Simulation summary

Task: estimate the r2SCAN+rVV10 result for ReF7 (P-1).
Answer: formation energy -2.27 eV per atom

Q: What does r2SCAN give for NaLiBe2As2 (P-3m1)?
A: The formation energy is -0.54 eV per atom.

Q: What does r2SCAN+U give for LiMgFeF6 (Cmmm)?
A: The formation energy is -3.16 eV per atom.

Q: What does PBE give for LaTe (P6_3/mmc)?
A: The formation energy is -1.57 eV per atom.
Experimentally, LaTe (Fm-3m) has a formation enthalpy of -279.2 kJ/mol (298 K, Knudsen effusion mass spectrometry).

Q: What does r2SCAN give for H2Cl2O5 (P1)?
A: The formation energy is -0.21 eV per atom.

Task: estimate the r2SCAN result for vacancy-ordered double perovskite Cs2ZrBr6.
Answer: formation energy -1.93 eV per atom
As measured, it has a formation enthalpy of -1665 kJ/mol (298 K).

Task: estimate the r2SCAN+U+rVV10 result for Mn2O(OH)3 (C2/m).
Answer: formation energy -1.50 eV per atom

Task: estimate the r2SCAN+rVV10 result for KCoI4 (P4/nbm).
Answer: formation energy -0.63 eV per atom